DFT results

tetragonal BaMgAl (space group I4/mmm, tetragonal), ε_[110] = -1%, uniaxial by r²SCAN => lowest zone-center optical phonon frequency (negative if imaginary) 68.84 cm⁻¹
CaSr4 (space group R-3m) by PET-OMAD-S (machine-learned potential) => lowest zone-center optical phonon frequency (negative if imaginary) 72.15 cm⁻¹